{"formula": "orthorhombic bismuthyl nitrate", "sg": "Cmme", "xc": "optB86b-vdW", "net magnetic moment μ [μB per atom]": 0.00}